Calculated properties

yttrium aluminum germanide YAlGe (space group I4/mmm), neutral Y monovacancy, 30 atoms per supercell, pure elements as reference by optB88-vdW (remark: doubtful: it includes the strain energy of another functional's geometry) → defect formation energy 2.59 eV
magnesium zinc oxide Mg₃Zn₅O₈ (space group R3m), neutral Zn monovacancy (site 4 of 5), 48 atoms per supercell, pure elements as reference by MACE-MPA-0 (machine-learned potential) → defect formation energy 4.67 eV
TiSn₄S₂Se₈ (space group P3m1), neutral Se-on-S antisite (site 1 of 2), 60 atoms per supercell, pure elements as reference by r²SCAN+D3(BJ) (remark: doubtful: the cells may differ in a second way, such as a distortion that only some of them made, so their differences needn't come from the stated change) → defect formation energy 0.19 eV
niobium aluminum antimonide Nb₂AlSb₃ (space group P4̄m2), neutral interstitial He atom, 24 atoms per supercell, pure elements as reference by DFT-r2SCAN → defect formation energy 2.76 eV
LaRuNAs (space group P4/nmm), neutral N monovacancy, 32 atoms per supercell, pure elements as reference by r²SCAN+D3(BJ)-ATM → defect formation energy 1.46 eV
intermetallic ScRhNiZn (space group F4̄3m), neutral Sc-on-Zn antisite, 32 atoms per supercell, pure elements as reference by DFT-PBEsol → defect formation energy -0.25 eV
TiSn₄S₉Se (space group P1), neutral S monovacancy (site 6 of 9), 30 atoms per supercell, pure elements as reference by optB86b-vdW (remark: doubtful: it includes the strain energy of another functional's geometry) → defect formation energy 1.77 eV
Ga3PAsSb (space group P3m1), neutral P-on-Ga antisite (next to 3 As and 1 P), 36-atom cell, from the pure elements by DFT-HSE06 (remark: doubtful: it includes the strain energy of another functional's geometry) → defect formation energy 2.93 eV
uranium vanadium oxide UV₂O₆ (space group P3̄1m), neutral interstitial Kr atom, 27 atoms per supercell, pure elements as reference by DFT-r2SCAN (remark: doubtful: it includes the strain energy of another functional's geometry) → defect formation energy 6.26 eV
Ge₇S₂SeTe₄ (space group Cm), neutral S monovacancy (site 1 of 2), 42 atoms per supercell, pure elements as reference by AM05 (remark: doubtful: it includes the strain energy of another functional's geometry) → defect formation energy 1.85 eV
niobium tungsten sulfide NbWS₄ (space group P1), neutral W monovacancy, 36 atoms per supercell, pure elements as reference by r²SCAN+D3(BJ) → defect formation energy 6.20 eV
LaIrGe (space group P63/mmc), neutral Ge vacancy, 24-atom cell, from the pure elements by DFT-r2SCAN → defect formation energy 2.60 eV